DFT results

HfNbTiN₃ (P312) | r2SCAN+rVV10 | E_f -1.48 eV atom⁻¹
Ir2CuAl (Fm-3m) | GGA-PBEsol | E_f -0.34 eV atom⁻¹